Computed values

According to rev-vdW-DF2, the CH/Ru(10-15) adsorption system has a shortest adsorbate-to-substrate C–Ru bond distance of 2.13 angstrom and a d_C–H of the adsorbed species of 1.11 angstrom.